First-principles data

## diamond cubic Si (Fd-3m), Al on Si's site next to a vacancy of Si, charge 0, spin 1/2, about C2h symmetry, nucleus: Si with 3 Si at 2.36 to 2.40 Å and 1 Al at 2.77 Å, with the most spin, mean of 2 alike
r2SCAN on HSE06 geometries results
remark: sensitive to the k-mesh; the isotropic part lacks core polarization
isotropic hyperfine constant a(²⁹Si): -166 MHz
A_dip(²⁹Si) (A∥ = A_iso + 2A_dip): -19.0 MHz